DFT results

Within hybrid DFT (HSE06), neutral Sn_Se (next to 1 Sn and 2 Te) in a sheet of Sn2TeSe6 (supercell size: 27 atoms) is found to have a thickness excluding van der Waals radii of 3.744 angstrom, a mean outward relaxation of the nearest neighbours around the defect of 0.003 angstrom and a greatest distance moved by any host atom of 0.858 angstrom.
Within hybrid DFT (HSE06), tetragonal K2NaSbO4 (#82) (remark: doubtful) is found to have a directional harmonic mean hole mass ⟨1/mh*⟩⁻¹ of 9.079 m_0.
Within HSE03, an orthorhombic Ru3GaAl2(010) slab (#65) (d_slab = 12.6 Å) is found to have a density of electronic states g(E) within roughly 0.2 eV on either side of the Fermi level of 0.717 states/eV per atom.
Within DFT-PBEsol, the (100) surface of Hf2Rh2In (P4/mbm) (11.3 Å film) (remark: doubtful) is found to have a density of electronic states g(E) within roughly 0.2 eV on either side of the Fermi level of 0.500 states/eV per atom.
orthorhombic Fe3RuZn12 (#38) was studied in DFT-PBEsol (remark: not the ground state), where its magnetization M equals 0.28 μ_B/atom.
Within r²SCAN+rVV10, monoclinic ordered Hg0.75Zn0.25S (#8) (remark: doubtful: the gap is so narrow that the bands may be inverted) is found to have a me* of 0.04 m_0.
A (110) slab of LaPt (≈13 Å thick, La → Gd substitution at the outermost La sites) was studied in hybrid DFT (HSE06), where its theoretical band gap equals 0.00 eV.
C54 titanium disilicide (#70) was studied in DFT (r2SCAN), where its density of electronic states g(E) within roughly 0.4 eV on either side of the Fermi level equals 0.338 states/eV per atom.